DFT results

Fr2PuCl6 (P-3m1) was studied in r2SCAN+rVV10, where its mh* (∥ c) equals 4.6 mₑ.
Within r2SCAN+rVV10, BiGaTe₂ (No. 166) is found to have a hole effective mass in the ab plane of 0.047 mₑ and a mh* (∥ c) of 0.092 mₑ.
Within r2SCAN+rVV10, CdI₂ (No. 164) is found to have a hole effective mass in the ab plane of 1.2 mₑ and a mh* (∥ c) of 3.2 mₑ.
ZnCoO₃ (No. 2) was studied in r2SCAN+U, where its hole effective mass at 14° from [110] equals 1.4 mₑ, its hole effective mass at 20° from [11̄1] equals 2.6 mₑ and its hole effective mass at 16° from [111] equals 6.6 mₑ.
Within r2SCAN+U+rVV10, CuFeCl4 (P-42c) is found to have a hole effective mass in the ab plane of 23 mₑ and a mh* (∥ c) of 16 mₑ.
Within r2SCAN+rVV10, LiCa₂Br₅ (No. 63) is found to have a mh* (∥ c) of 0.50 mₑ, a mh* along a of 13 mₑ and a mh* along b of 13 mₑ.
C₁₆H₁₂N₆O₂ (No. 14) was studied in r2SCAN+rVV10, where its hole effective mass at 2° from [101] equals 3.0 mₑ and its hole effective mass at 11° from [101̄] equals 9.8 mₑ.
Within r2SCAN+U, V₂OF₅ (No. 1) is found to have an effective hole mass along a direction tilted 12° from the c axis of 4.6 mₑ, a hole effective mass at 20° from [11̄1] of 8.4 mₑ and a hole effective mass at 15° from the normal to the ac plane of 9.7 mₑ.